Calculated properties

| Crystal | Space group | System | Functional | Lowest ω_opt(Γ) (< 0 if imaginary) [cm⁻¹] |
|---|---|---|---|---|
| Cs2GeCl5Br | I4mm | +0.8% uniaxial deformation along [110] | PET-OMat-S (machine-learned potential) | 36.33 |
| Cd4Mg3Se2Te5 | R3m | in the unit cell of Hg4Mg3Se2Te5 | PBEsol | 16.84 |
| NaKInGaF6 | F-43m | shear strain of +3% between the [001] and [110] directions | HSE06 | 24.26 |
| MgY2Co2 | Immm | P = 1.5 GPa | r2SCAN | 123.5 |